Calculated properties

1. OH-terminated α-cristobalite SiO₂(101), 4.9 single SiOH/nm², reaction O-Co(C5H5)* + NH3 → O-Co(NH2)* + CpH (co-reactant's ligand exchange; following O-H* + CoCp2 → O-Co(C5H5)* + CpH; the grafted Co is bonded to one O and one OH of the surface), 1.63 nm² supercell: transition-state theory on rev-vdW-DF2//r²SCAN+rVV10 (remark: r2SCAN+rVV10 missed its lab check on barriers; a spin crossing wasn't calculated; the products lie above the transition state; the reference surface isn't in its lowest form) base-10 logarithm of the rate constant (s⁻¹) at 100 °C, with the adsorbed state as the initial state -10.0, base-10 logarithm of the rate constant (s⁻¹) at 200 °C, with the adsorbed state as the initial state -5.5, base-10 logarithm of the rate constant (s⁻¹) at 300 °C, with the adsorbed state as the initial state -2.5, base-10 logarithm of the rate constant (s⁻¹) at 400 °C, with the adsorbed state as the initial state -0.5